Calculated properties

Compound & Symmetry & Method & Remark & Formation energy referenced to the Fd3̄m phases of SnS₂ and SnSe₂ [meV/atom] \\
\hline
Sn2Se3S & R-3m & DFT-LDA & doubtful: it includes the strain energy of another functional's geometry & 1.797 \\